First-principles data

La3AgGeS7 in No. 173
functional: r2SCAN
density: 4.873 g/cm3
mean NN distance: 2.469 Å
cell length a: 10.49 Å
c lattice constant: 5.874 Å
mean interatomic distance between germanium and its 4 nearest neighbouring atoms: 2.219 Å
expt.: density 4.966 g/cm³ (hexagonal, X-ray density), a = 10.36 Å (hexagonal)